DFT results

formula  space group  method  remark  net spin moment [μ_B/atom]
tetragonal BiMn2Li2As  P4/nmm, #129  r2SCAN+rVV10  -  0.00
rhombohedral Ni6Mg  R-3, #148  r2SCAN  -  0.50
orthorhombic KB5C  Pmc21, #26  PBE  -  0.00
La2O3  Pnma  r2SCAN  -  0.00
rhombohedral ReF6  R-3m, #166  r2SCAN+rVV10  -  0.00
orthorhombic BiCaCs  Pnma, #62  r2SCAN+rVV10  -  0.00
BaBe2As2  I4/mcm  r2SCAN  -  0.00
La2NiCoO6  P-1  r2SCAN+U  -  0.50
trigonal AgSbP2S6  P-31c, #163  r2SCAN+rVV10  -  0.00
tetragonal TlLiO  P4/nmm, #129  rev-vdW-DF2  -  0.00
rhombohedral HfBeO3  R-3c, #167  HSE06  -  0.00
Zr3Ti3CoZn2  P-62m  PBE  -  0.00
Mn2FeO3F  Ima2  r2SCAN+U+rVV10  -  0.00
monoclinic TiLiNaO3  C2/m, #12  HSE06  -  0.00
orthorhombic GaNi2O4  Imma, #74  r2SCAN+U  -  0.14
tetragonal Cr2Sr2CsF11  I4/mmm, #139  r2SCAN+U  -  0.00
triclinic Ta2Hf2O9  P-1, #2  r2SCAN  -  0.00
monoclinic TaGdB3  P21/m, #11  PBE  -  0.00
orthorhombic CdAuEu  Pnma, #62  PBE  -  0.00
hexagonal PtYSb  P63mc, #186  r2SCAN  -  0.00
cubic RaCl2  Fm-3m, #225  PBE  -  0.00
rhombohedral Rh2PtCoO6  R3, #146  r2SCAN+U  the magnetic order is undecided  0.00
monoclinic SnNi2Hf2  Pm, #6  r2SCAN  -  0.00
triclinic Mo3Li2Se4  P1, #1  r2SCAN  -  0.00
tetragonal AlCoNaH5  P4/nmm, #129  r2SCAN  -  0.00
trigonal FeZnS2  P3m1, #156  r2SCAN  -  0.00
tetragonal CrSrCl4  I4/mcm, #140  r2SCAN+U+rVV10  -  0.00
tetragonal PdCs2F4  I4/mmm, #139  r2SCAN+rVV10  -  0.00
monoclinic AgPS3  C2/m, #12  r2SCAN  -  0.00
cubic Cs3Sb  Fm-3m  PBE  -  0.00
cubic KGeBr3  P213, #198  r2SCAN+rVV10  -  0.00
rhombohedral Zr3YGdN5  R3m, #160  r2SCAN  the magnetic order is undecided  0.70